Computed values

Compound	Space group	Case	Functional	Remark	Result
Sn on Ga's site near the interface of amorphous Al2O3 on β-Ga2O3(-201)	-	0.5 Å into the β-Ga2O3 from interface 1	TASK	one site in one model; one charge is only metastable; the same calculation in HSE06 missed its lab check	Fermi-level position of the +1/0 charge-state crossover above the β-Ga2O3 VBM 4.25 eV
non-crystalline In-Zn oxide of metal composition In:Zn = 1:3	-	O atom (bonded to 1 In and 3 Zn at 1.95 to 2.09 Å), defect-free, quenched sample 7	LAK on r²SCAN geometries	such values missed their lab check; a learned potential made the glass	¹⁷O NMR quadrupolar coupling parameter C_Q 2.04 MHz
a parallel bilayer of MoSi2N4 in AbBcBbA AbBcBbA stacking	-	at +4% biaxial strain, sites lettered from the bottom, anions in capitals	r²SCAN+rVV10	not checked against measurements	relative energy with respect to AbBcBbA BcCaCcB stacking 80.33 meV per unit cell; vertical separation between the closest atomic planes of neighboring layers 3.568 Å
Si(110), with one H on each top Si atom	-	etch step (*Si)(*SiH)2SiH + H2O(g) + H2O(g) → (*SiH)2SiH(OH) + *SiH + H2O(g) (H2O breaking the Si-Si back bond, with a second H2O as the proton's relay), 1.25 nm² cell	r²SCAN+rVV10	-	change in outward dipole moment per cell after the reaction step and removal of any gaseous product, relative to the surface before the step 0.15 e Å
wurtzite AlN	P6_3mc, no. 186	gallium atom occupying an aluminum lattice site, neutral	PBEsol (partly with r²SCAN force constants) + T-matrix	not checked against measurements	lowest resonant phonon-scattering frequency, sharp or broad, from the scattering phase shifts 5.7 THz
gas-phase proton-transfer reaction In(CH3)3 + H2O2 → In(CH3)2(OOH) + CH4	-	-	CCSD(T)//ωB97X-D3(BJ)	the same calculation in ωB97M-V missed its lab check on activation energies; its basis overbinds saddles with such heavy atoms, so the barrier is probably too low	activation enthalpy ΔH‡ at 298 K for the singlet pathway from isolated reactants 24.9 kJ mol⁻¹
WBr5 adsorbed on Si-terminated tetragonal WSi2(112) precovered with 6.4 Cl per nm²	-	1.24 nm² cell	r²SCAN+rVV10//rev-vdW-DF2	the same calculation in rev-vdW-DF2 missed its lab check on clean surfaces; the surface itself rearranges; the layer rearranges into a higher form than its reference, and a lower one may exist; the layer has a lower arrangement that the search missed; may include a further rebuilding of the surface	ΔE_ads (negative for stable adsorption) -0.77 eV
hydroxylated monoclinic HfO2(001), with 7.6 bridging OH per nm²	-	band of the Hf-O stretch of OH bonded to two Hf (mixed with the antisymmetric Hf-O stretch of O bonded to three Hf; bend of OH bonded to two Hf; one mode per cell) at the reacting site before the step O-H* + (O)2HfCl2* → (O)3HfCl* + HCl (earlier: HfCl4 binds at O-H and loses Cl as HCl, then the grafted group loses Cl as HCl to another O-H; one surface proton had also moved), 1.1 nm² cell	r²SCAN+rVV10	-	average length of the bonds undergoing the stretching vibration 2.116 Å; bond-parallel Cartesian force constant k_∥ between the two bonded atoms 6.5 eV/Å²
amorphous In-Ga oxide (In:Ga = 1:5)	-	O atom (bonded to 1 In and 2 Ga; 3.92 Å from the defect) at an O vacancy (charge +2; the missing O was bonded to 3 Ga; nearest metals Ga at 2.2 Å, Ga at 2.6 Å, Ga at 2.9 Å, Ga at 3.1 Å and Ga at 3.1 Å)	LAK on r²SCAN geometries	such values missed their lab check; a learned potential made the glass	¹⁷O NMR quadrupolar coupling parameter C_Q 5.94 MHz
Al0.75Sc0.25N in the NaCl (B1) structure containing 4.17% magnesium and 4.17% hafnium on the metal sites	-	stress-free, one quasi-random Al32Sc12Hf2Mg2N48 cell	r2SCAN	not checked against measurements	a-axis lattice parameter 4.214 Å
AB-type thermal ALD of MoSi2 on silicon-terminated hexagonal MoSi2(10-11) (A = Mo(CO)6, B = SiH3N(CH3)2)	-	doses: 10 Pa for 2 s then 100 Pa for 10 s, with 5 s purges	a mean-field microkinetic model on r²SCAN+rVV10//rev-vdW-DF2 (worse than guessing on published processes)	this model missed its lab check; the model has no sink for the precursor's carbon, so any that stays limits growth; saturation is unsure, as dense layers rebuild the surface; no growth of MoSi2, with solid C favoured; that may be false, as this functional puts deposition too far uphill	net areal density of Mo atoms added per cycle at 300 °C 0.00 atoms/nm²; net areal density of Si atoms added per cycle at 300 °C 0.00 atoms/nm²; net areal density of Mo atoms added per cycle at 400 °C 0.00 atoms/nm²; net areal density of Si atoms added per cycle at 400 °C 0.00 atoms/nm²
Ga2O3 with an amorphous structure	-	Ga atom (neighbours O at 1.84, 1.89, 1.91, 1.94 and 2.12 Å; nearest metal Ga at 2.84 Å; 1.95 Å from the defect) at an O vacancy (charge +2; the missing O was bonded to 3 Ga; nearest metals Ga at 1.9 Å, Ga at 1.9 Å, Ga at 2.0 Å, Ga at 3.1 Å and Ga at 3.2 Å)	LAK on r²SCAN geometries	such values missed their lab check; a learned potential made the glass	⁷¹Ga quadrupole coupling C_Q (eQV_zz/h) -16.5 MHz; quadrupolar asymmetry parameter η_Q 0.81
isolated N adatom on the clean (010) surface of NiSi (space group Pnma, shortest axis b)	-	-	transition-state theory on RPBE with r²SCAN+rVV10's prefactor	the same calculation in r2SCAN+rVV10 missed its lab check on barriers; probably depends on the cell's size; the thin slab distorts; the surface is metastable, as it has a lower form	single-path hopping rate in the second most favorable direction at 25 °C 1.4e-17 s⁻¹; single-path hopping rate in the second most favorable direction at 100 °C 1.5e-11 s⁻¹; single-path hopping rate in the second most favorable direction at 250 °C 0.00011 s⁻¹; single-path hopping rate in the second most favorable direction at 400 °C 0.72 s⁻¹
α-quartz SiO2(0001) with 9.7 geminal silanols per nm²	-	etch step (*O)SiF3 + H(g) → *O• + SiHF3(g) (H• breaking the last Si-O back bond, from the Si side; once the site has reacted with 1 HF), 1.44 nm² cell	r²SCAN+rVV10	-	highest occupied orbital energy of the initial slab on the absolute vacuum scale -8.18 eV; position of the slab's lowest empty level prior to reaction, with the vacuum level set to zero -1.92 eV; change in outward dipole moment per cell from the initial surface to the transition state -0.11 e Å
Zn-doped wurtzite BeO with Zn on 25% of cation sites	-	stress-free, one quasi-random Be36Zn12O48 cell, lowest unconstrained path found for polarization reversal in 48 formula units	LDA	not checked against measurements	transition-state energy for polarization switching, relative to the initial polar state 60.4 meV per formula unit
gas-phase reaction CH2CHNCCH2 → CH2CNH + C2H2	-	-	transition-state theory on r²SCAN-D4//PBE0-D3(BJ) with Lindemann falloff	the same calculation in ωB97M-V missed its lab check on main-group rates	log10 of the rate constant in s⁻¹ at 300 °C in 100 Pa of N2 -16.2
RhSi	Pnma	Fe on Si's site	PBEsol on r²SCAN geometries	not checked against measurements	dissolution energy of Fe with elemental bulk Fe and Si as reference states 3.05 eV
non-crystalline In-Ga oxide of metal composition In:Ga = 2:1	-	O atom (bonded to 3 In and 1 Ga; 3.07 Å from the defect) at interstitial H (charge -1; as H on metal; nearest metals Ga at 1.8 Å, In at 1.9 Å, Ga at 2.5 Å, Ga at 2.9 Å and Ga at 3.1 Å)	LAK on r²SCAN geometries	such values missed their lab check; a learned potential made the glass; usually not the lowest form at this charge	¹⁷O NMR quadrupolar coupling parameter C_Q 4.24 MHz
Sn(NMe2)4 adsorbed on hydroxylated bixbyite In2O3(111), with 3.4 bridging OH per nm²	-	coverage 0.56 per nm², intact	r²SCAN+rVV10	a bond of the surface opens	deformation energy of the surface 1.03 eV; adsorbate deformation energy 1.21 eV; adsorbate-surface interaction energy E_int at the adsorbed geometry -4.49 eV; nonlocal dispersion contribution to the adsorption energy -1.01 eV
amorphous InGaZnO_x (In/Ga/Zn molar ratio 5/1/3)	-	In atom (with a share of the trapped electrons; neighbours O at 2.11, 2.19, 2.20 and 2.22 Å; nearest metal In at 2.96 Å; 1.9 Å from the defect) at an O vacancy (charge 0; the missing O was bonded to 4 In; nearest metals In at 1.8 Å, In at 1.9 Å, In at 1.9 Å, In at 3.6 Å and In at 3.7 Å)	r2SCAN	such values missed their lab check, which had only other elements; a learned potential made the glass	nuclear quadrupole interaction constant C_Q(¹¹⁵In) 247 MHz; quadrupolar asymmetry parameter η_Q 0.72
Si-terminated bare CoSi2(111) surface (outermost trilayer Si-Co-Si)	-	I atom (bonded to Ti, and to Si of the surface) of intact adsorbed TiI4, coverage 0.91 per nm²	r²SCAN ΔSCF on r²SCAN+rVV10 geometries	not checked against measurements; partly dissociated, with a bond stretched by over 18%; at best metastable, as a reacted form is lower	core-level I 3d5/2 binding-energy shift (relative to I bonded to Ti in gaseous titanium tetraiodide, after adding the adsorbate-free surface's work function) -1.48 eV; initial-state part of the I 3d5/2 shift (relative to I bonded to Ti in gaseous titanium tetraiodide, after adding the adsorbate-free surface's work function) 0.70 eV; final-state (screening) part of the I 3d5/2 shift (relative to I bonded to Ti in gaseous titanium tetraiodide, after adding the adsorbate-free surface's work function) -2.18 eV
amorphous InGaZnO_x (In/Ga/Zn molar ratio 3/1/1)	-	O atom (bonded to 3 In and 1 Ga; 3.96 Å from the defect) at an O vacancy holding two H (charge +2; as one H on metal and a hydroxyl; the missing O was bonded to 2 In and 1 Ga; nearest metals Ga at 1.7 Å, In at 2.3 Å, In at 2.9 Å, In at 3.3 Å and Zn at 3.4 Å)	r2SCAN	not checked against measurements; a learned potential made the glass; includes a lasting rearrangement of the glass; without the cell's charged background, about 0.2 eV higher per unit of positive charge; with the core hole its sign may differ	initial-state chemical shift of the O 1s binding energy from its mean in the defect-free film 0.65 eV; O 1s binding energy shift without final-state effects, relative to the same atom in the absence of the defect 0.14 eV
CCHCHCHCHC* on Pt(111)	-	-	r²SCAN+rVV10//rev-vdW-DF2	the same calculation in rev-vdW-DF2 missed its lab check	reaction energy of formation from gaseous CH4 and gaseous H2 6.64 eV
non-crystalline In-Ga oxide of metal composition In:Ga = 1:2	-	In atom (bonded to 5 O at 2.08 to 2.19 Å), defect-free, quenched sample 3	LAK on r²SCAN geometries	such values missed their lab check, which had only other elements; a learned potential made the glass	nuclear quadrupole interaction constant C_Q(¹¹⁵In) 204 MHz